Simulation summary

1. ordered MgZr<sub>0.5</sub>Ti<sub>0.5</sub>O<sub>3</sub> in R3, +1.2% equibiaxial strain in (11-20): PBEsol (remark: doubtful) electron effective mass m* 3.49 mₑ
2. K<sub>2</sub>Ge<sub>2</sub>H<sub>4</sub>ICl in Pm: PBEsol electron effective mass m* 0.37 mₑ
3. NiAs-type baria, pressure: 8 GPa: GLLB-SC electron effective mass m* 0.51 mₑ [expt.: BaO (phase not stated) at ambient pressure: electron mass 0.59 m_e (600 K, Hall mobility)]
4. ordered Mg<sub>0.4</sub>Cd<sub>0.6</sub>Se<sub>0.8</sub>Te<sub>0.2</sub> in Imm2: PBEsol electron effective mass m* 0.11 mₑ
5. LiNbO3-type MgTiO3 in R3c, +1% biaxial strain in the (0001) plane: AM05 (remark: doubtful) electron effective mass m* 1.88 mₑ
6. monoclinic benzene (C<sub>6</sub>H<sub>6</sub>) in P2<sub>1</sub>/c, pressure: 1 GPa: GLLB-SC electron effective mass m* 1.43 mₑ
7. ordered In<sub>0.8</sub>Ga<sub>0.2</sub>N in I-4: HISS electron effective mass m* 0.13 mₑ
8. Mg<sub>2</sub>Al<sub>2</sub>Se<sub>5</sub> in P-3m1, pressure: 3 GPa: GLLB-SC (remark: doubtful: the result may have an error that comes from the set-up or the analysis) electron effective mass m* 0.39 mₑ
9. Rb<sub>2</sub>NaNF<sub>6</sub> in Fm-3m: r²SCAN electron effective mass m* 1.57 mₑ
10. Ga2SiGeO6 in P31m, at 6 GPa: HSE06 electron effective mass m* 0.35 mₑ
11. C<sub>20</sub>H<sub>28</sub>Br<sub>2</sub>O<sub>4</sub> in P2<sub>1</sub>/c, pressure: 2 GPa: SCAN+rVV10 (remark: doubtful) electron effective mass m* 8.17 mₑ
12. Nb<sub>2</sub>Co<sub>2</sub>GaBi in I-42d: r²SCAN (remark: doubtful: two programs disagree under PBEsol) electron effective mass m* 1.25 mₑ
13. Cd<sub>5</sub>SnS<sub>5</sub>Se in Cm: LDA electron effective mass m* 0.35 mₑ
14. iron trigallide in P4<sub>2</sub>/mnm, uniaxial [100] strain of -0.75%: PBEsol electron effective mass m* 0.87 mₑ
15. germanium carbide in R3m: PBEsol electron effective mass m* 0.38 mₑ
16. Cs<sub>2</sub>TaOBr<sub>5</sub> in I4mm, in the Cs<sub>2</sub>TaOCl<sub>5</sub> lattice: HSE06 electron effective mass m* 1.06 mₑ